Simulation summary

Formula	Symmetry	Case	Method	Remark	E_surf [J/m2]
Ca2RhN2(0 0 1) surface	I4/mmm, No. 139	12.2 Å film	SevenNet-0 (machine-learned potential)	-	0.5
GaO	P41212	(001) surface, 13.5 Å film	PBEsol	-	1.6
Ti2Sn	Pnma	(001) surface, 4.3 Å film	PET-OMat-S (machine-learned potential)	-	1.5
In5N2P2Sb(1 0 0) surface	I-4m2, No. 119	5.9 Å film	vdW-DF3-opt2	doubtful: it includes the strain energy of another functional's geometry	0.7
TiSi2-type RuAl2(0 0 1) surface	-	11.0 Å film	HSE06	doubtful: it includes the strain energy of another functional's geometry	2.2
Au2Sn(1 0 1) surface	I4/mmm, No. 139	17.0 Å film	LDA	doubtful: it includes the strain energy of another functional's geometry	0.8
monoclinic V6C5	C2/m	(110) surface, 12.5 Å film	r²SCAN	-	3.1
ordered CdS0.5Se0.5(1 1 0) surface	I4_1/amd, No. 141	3.9 Å film	PBEsol	-	0.4